Calculated properties

## tetragonal Hf₃Cu₄Si₆ [I4/mmm]
r²SCAN results
states at the Fermi level: 0.21 per eV per atom

## cubic MnCo₃ [Fm3̄m]
r²SCAN results
states at the Fermi level: 0.65 per eV per atom

## monoclinic BiIn₂SnSe₄ [P2/m]
r2SCAN+rVV10 results
states at the Fermi level: 0.34 per eV per atom

## hexagonal YRhGe [P6̄2m]
r²SCAN results
states at the Fermi level: 0.30 per eV per atom

## rhombohedral Pd₆Au₂BP [R3̄]
r²SCAN results
states at the Fermi level: 0.29 per eV per atom

## orthorhombic NaGaGeTe₃ [Cmcm]
r2SCAN+rVV10 results
states at the Fermi level: 0.031 per eV per atom

## hexagonal Ba₅Ga₃Al₂Sn [P6̄m2]
r²SCAN results
states at the Fermi level: 0.41 per eV per atom

## tetragonal MgNiIrSn [I4̄m2]
r²SCAN results
states at the Fermi level: 0.34 per eV per atom

## tetragonal ScMg₃Pt₁₂ [P4/mmm]
r²SCAN results
states at the Fermi level: 0.85 per eV per atom

## orthorhombic NiPaU₂S₅ [Cmc2₁]
r²SCAN results
states at the Fermi level: 0.28 per eV per atom

## V5Zn [Cmmm]
r²SCAN results
states at the Fermi level: 1.21 per eV per atom

## Ca3Zn2P4 [C2/m]
r²SCAN results
states at the Fermi level: 0.062 per eV per atom

## tetragonal Y₂RuIn [P4/mmm]
r²SCAN results
states at the Fermi level: 0.40 per eV per atom

## monoclinic Co₂SnGe [P2₁/c]
r²SCAN results
states at the Fermi level: 0.63 per eV per atom

## La3RhGa3Ge2 [P-62m]
r²SCAN results
states at the Fermi level: 0.41 per eV per atom

## tetragonal PdAg₃ [I4/mmm]
r²SCAN results
states at the Fermi level: 0.26 per eV per atom

## tetragonal SrAg₂Sb₂ [P4/nmm]
r2SCAN+rVV10 results
states at the Fermi level: 0.25 per eV per atom

## rhombohedral Mg₂Ga₁₃ [R3̄m]
r²SCAN results
states at the Fermi level: 0.40 per eV per atom

## monoclinic Pd₂AuBi₂ [C2/m]
r²SCAN results
states at the Fermi level: 0.44 per eV per atom

## Y8C3OSe4 [R-3m]
r²SCAN results
states at the Fermi level: 0.25 per eV per atom

## hexagonal MgV₄AlC₂ [P6̄m2]
r²SCAN results
states at the Fermi level: 0.60 per eV per atom

## orthorhombic La₄CoSnBi [Cmcm]
r²SCAN results
states at the Fermi level: 0.47 per eV per atom

## CaMnCoP2 [I-4m2]
r²SCAN results
states at the Fermi level: 0.32 per eV per atom

## orthorhombic LuZn₃ [Pnma]
r²SCAN results
states at the Fermi level: 0.38 per eV per atom